[r2SCAN+U] triclinic Bi2MnFeO6 (P1, #1): DOS effective mass m_d* of the conduction band = 4.5 mₑ, electron effective density of states (Nc) at 300 K = 2.4e+20 cm⁻³, CB1–CB2 separation within the CBM spin channel = 0.59 eV, hole effective mass = 1.7 mₑ, valence band DOS mass = 3.4 mₑ, effective density of states for holes at T = 300 K = 1.6e+20 cm⁻³
[r2SCAN+rVV10] Ga7Se10 (R32): DOS effective mass m_d* of the conduction band = 0.66 mₑ, electron effective density of states (Nc) at 300 K = 1.3e+19 cm⁻³, energy separation between the two lowest conduction bands = 0.11 eV, hole effective mass = 5.8 mₑ, valence band DOS mass = 9.0 mₑ, effective density of states for holes at T = 300 K = 6.7e+20 cm⁻³
[r2SCAN+U] LaY3Cr4O12 (Pm): DOS effective mass m_d* of the conduction band = 5.1 mₑ, electron effective density of states (Nc) at 300 K = 2.9e+20 cm⁻³, CB1–CB2 separation within the CBM spin channel = 0.00 eV, hole effective mass = 4.1 mₑ, valence band DOS mass = 5.0 mₑ, effective density of states for holes at T = 300 K = 2.8e+20 cm⁻³
[r2SCAN+rVV10] CsCe2AgS5 (I4/mcm): DOS effective mass m_d* of the conduction band = 11 mₑ, electron effective density of states (Nc) at 300 K = 8.9e+20 cm⁻³, energy separation between the two lowest conduction bands = 0.00 eV, hole effective mass = 0.92 mₑ, valence band DOS mass = 1.8 mₑ, effective density of states for holes at T = 300 K = 6.1e+19 cm⁻³
[DFT-r2SCAN] HgZn3S4 (Pmn21): DOS effective mass m_d* of the conduction band = 0.18 mₑ, electron effective density of states (Nc) at 300 K = 1.9e+18 cm⁻³, energy separation between the two lowest conduction bands = 0.84 eV, hole effective mass = 0.97 mₑ, valence band DOS mass = 1.2 mₑ, effective density of states for holes at T = 300 K = 3.2e+19 cm⁻³
[DFT-r2SCAN] trigonal Gd2PuO6 (P-3m1, #164): DOS effective mass m_d* of the conduction band = 17 mₑ, electron effective density of states (Nc) at 300 K = 1.8e+21 cm⁻³, CB1–CB2 separation within the CBM spin channel = 0.17 eV, separation between the spin-up and spin-down conduction band minima = 0.67 eV, hole effective mass = 2.5 mₑ, valence band DOS mass = 2.1 mₑ
[r2SCAN+rVV10] cubic Rb3HSe (Pm-3m, #221): DOS effective mass m_d* of the conduction band = 0.35 mₑ, electron effective density of states (Nc) at 300 K = 5.2e+18 cm⁻³, energy separation between the two lowest conduction bands = 0.63 eV, hole effective mass = 1.8 mₑ, valence band DOS mass = 3.5 mₑ, effective density of states for holes at T = 300 K = 1.6e+20 cm⁻³
[DFT-r2SCAN] NbVIr2Sn2 (Pm): DOS effective mass m_d* of the conduction band = 0.54 mₑ, electron effective density of states (Nc) at 300 K = 1e+19 cm⁻³, energy separation between the two lowest conduction bands = 0.06 eV, hole effective mass = 0.90 mₑ, valence band DOS mass = 1.4 mₑ, effective density of states for holes at T = 300 K = 4e+19 cm⁻³
[DFT-r2SCAN] monoclinic lanthanum tantalate: DOS effective mass m_d* of the conduction band = 2.1 mₑ, electron effective density of states (Nc) at 300 K = 7.9e+19 cm⁻³, energy separation between the two lowest conduction bands = 0.00 eV, hole effective mass = 3.5 mₑ, valence band DOS mass = 4.7 mₑ, effective density of states for holes at T = 300 K = 2.6e+20 cm⁻³
[r2SCAN+rVV10] monoclinic K2Ba2US6 (C2/m, #12): DOS effective mass m_d* of the conduction band = 29 mₑ, electron effective density of states (Nc) at 300 K = 4e+21 cm⁻³, energy separation between the two lowest conduction bands = 0.32 eV, hole effective mass = 2.0 mₑ, valence band DOS mass = 3.4 mₑ, effective density of states for holes at T = 300 K = 1.6e+20 cm⁻³
[DFT-r2SCAN] monoclinic CaZnGe2O6 (C2/c, #15): DOS effective mass m_d* of the conduction band = 0.39 mₑ, electron effective density of states (Nc) at 300 K = 6.1e+18 cm⁻³, energy separation between the two lowest conduction bands = 2.19 eV, hole effective mass = 5.3 mₑ, valence band DOS mass = 14 mₑ, effective density of states for holes at T = 300 K = 1.3e+21 cm⁻³
[r2SCAN+rVV10] Na2TlNbSe4 (Fmm2): DOS effective mass m_d* of the conduction band = 1.2 mₑ, electron effective density of states (Nc) at 300 K = 3.2e+19 cm⁻³, energy separation between the two lowest conduction bands = 0.45 eV, hole effective mass = 0.90 mₑ, valence band DOS mass = 1.4 mₑ, effective density of states for holes at T = 300 K = 4.1e+19 cm⁻³
[DFT-r2SCAN] tetragonal Rb3PdF5 (P4/mbm, #127): DOS effective mass m_d* of the conduction band = 35 mₑ, electron effective density of states (Nc) at 300 K = 5.2e+21 cm⁻³, energy separation between the two lowest conduction bands = 0.00 eV, hole effective mass = 43 mₑ, valence band DOS mass = 40 mₑ, effective density of states for holes at T = 300 K = 6.4e+21 cm⁻³
[DFT-r2SCAN] monoclinic SrCuAlSe3 (P21/m, #11): DOS effective mass m_d* of the conduction band = 0.70 mₑ, electron effective density of states (Nc) at 300 K = 1.5e+19 cm⁻³, energy separation between the two lowest conduction bands = 0.13 eV, hole effective mass = 0.88 mₑ, valence band DOS mass = 2.1 mₑ, effective density of states for holes at T = 300 K = 7.6e+19 cm⁻³
[r2SCAN+rVV10] monoclinic C12H14N2O4S (Pc, #7): DOS effective mass m_d* of the conduction band = 8.7 mₑ, electron effective density of states (Nc) at 300 K = 6.5e+20 cm⁻³, energy separation between the two lowest conduction bands = 0.00 eV, hole effective mass = 4.7 mₑ, valence band DOS mass = 6.2 mₑ, effective density of states for holes at T = 300 K = 3.9e+20 cm⁻³
[r2SCAN+U] rhombohedral YBiFe2O6 (R3, #146): DOS effective mass m_d* of the conduction band = 2.0 mₑ, electron effective density of states (Nc) at 300 K = 7.1e+19 cm⁻³, CB1–CB2 separation within the CBM spin channel = 0.13 eV, separation between the spin-up and spin-down conduction band minima = 0.17 eV, hole effective mass = 2.0 mₑ, valence band DOS mass = 4.9 mₑ